Computed values

r2SCAN+rVV10 run on amorphous As31Si13Se56 (remark: a learned potential made the glass) finished: electronic dielectric constant ε_el = 6.49, ε_static = 8.31
r2SCAN+rVV10 run on Si5B53C26H16 glass (2.004 g/cm3) (remark: a learned potential made the glass) finished: pressure = -3.5 GPa